Computed values

According to r²SCAN+rVV10, the (11-20) surface of ZnMoF6 [R-3] (10.4 Å film) has a CBM depth below vacuum of 6.08 eV. At the r²SCAN level, Sb substituting for Sn (next to 6 Se) in Sn2Ge3SSe4 [Cm] (1 in 6) (remark: doubtful: it includes the strain energy of another functional's geometry) shows a substitutional energy of 1.15 eV. According to LC-ωPBE, Ge-site Ga (Ga(Ge)) in SrZrGe₂O₇ [C2, #5] (1/6 substitution) (remark: doubtful) has a calculated largest Eg near the Fermi energy of 8.017 eV. According to HSEsol, a neutral N interstitial in Ca5Y3S8 [R-3m] (32-atom cell) has a DOS near EF (about ±0.4 eV) of 0.164 states/eV per atom. At the optPBE-vdW level, Ta₅WC₆(100) [C2/m, #12] (slab thickness = 14.1 Å) shows an electron work function of 4.37 eV. At the r²SCAN level, HfTa₂AlC₄ [P1, #1] shows a volume per atom of 11.1 Å³ per atom. At the GGA-PBEsol level, Fe5Ni [C2/m] (remark: not the ground state) shows a formation energy from the elements of 0.08 eV/atom. According to AM05, InGaAl₂N₄ [I4̄2m, #121] has a calculated largest Eg near the Fermi energy of 1.980 eV and a calculated energy separation between the highest filled and lowest empty states of 1.980 eV. According to HISS, KMoPO₅Cl(100) [P4/nmm, #129] (slab thickness = 9.7 Å) has a calculated bandgap of 3.67 eV. At the r²SCAN level, ZrIrPdAl(110) [F4̄3m, #216] (slab thickness = 6.7 Å) shows an electron work function of 4.14 eV. According to GGA-PBEsol, CaMgCu(100) [Pbcm, #57] (slab thickness = 17.1 Å) has an electron work function of 2.84 eV. At the DFT-LDA level, the (110) surface of MgRuGa [I4mm] (6.7 Å film) (remark: doubtful: it includes the strain energy of another functional's geometry) shows a specific surface energy of 1.69 J/m2. At the SevenNet-0 (machine-learned potential) level, Ta₃Nb₄Mn [P4/mmm, #123] shows a volume per atom of 17.4 Å³ per atom. According to PBEsol+DMFT, a neutral Co-on-Sc antisite (12-fold site) in Sc2Co12P7 [P-6] (42-atom cell) has a largest long-lived d-shell local moment in the paramagnetic state of 0.823 μB and a largest instantaneous d-shell moment m_inst of 1.624 μB. At the HSE level, CaPb₂Te₃ [P3̄m1, #164] shows a calculated largest Eg near the Fermi energy of 1.637 eV and a calculated energy separation between the highest filled and lowest empty states of 1.637 eV. According to r²SCAN+D3(BJ), Sb substituting for S (next to 3 Mo) in TaMoSSe3 [P3m1] (1 in 6) has a unit-cell edge length a of 3.362 Å, a c of 25.57 Å, an avg. dopant–NN distance (3 neighbors) of 2.743 Å and a relative change in mean atomic volume of 1.139 %.